AlGeO3 [P-31m]
functional: PBEsol
elastic stiffness coefficient c13: 66.10 GPa
elastic stiffness coefficient c33: 197.2 GPa
elastic stiffness coefficient c44: 43.72 GPa
Poisson's ratio ν_H in the Hill approximation: 0.278
aggregate compressional wave velocity V_P: 7.423 km s⁻¹
polycrystalline shear wave velocity: 4.120 km s⁻¹

Cs3K2LiSb2 [R-3m]
functional: PBEsol
elastic stiffness coefficient c13: 2.81 GPa
elastic stiffness coefficient c33: 31.31 GPa
elastic stiffness coefficient c44: 4.34 GPa
Poisson's ratio ν_H in the Hill approximation: 0.266
aggregate compressional wave velocity V_P: 2.434 km s⁻¹
polycrystalline shear wave velocity: 1.374 km s⁻¹

PoGa2S4 [I4/m]
functional: PBEsol
elastic stiffness coefficient c13: 8.90 GPa
elastic stiffness coefficient c33: 93.85 GPa
elastic stiffness coefficient c44: 15.71 GPa
Poisson's ratio ν_H in the Hill approximation: 0.132
aggregate compressional wave velocity V_P: 3.152 km s⁻¹
polycrystalline shear wave velocity: 2.052 km s⁻¹

NaLiTlSb [R3m]
functional: PBEsol
remark: doubtful: it relaxed to a cell whose proportions differ from the given one's by over 8%
elastic stiffness coefficient c13: 13.14 GPa
elastic stiffness coefficient c33: 16.13 GPa
elastic stiffness coefficient c44: 3.52 GPa
Poisson's ratio ν_H in the Hill approximation: 0.342
aggregate compressional wave velocity V_P: 2.211 km s⁻¹
polycrystalline shear wave velocity: 1.085 km s⁻¹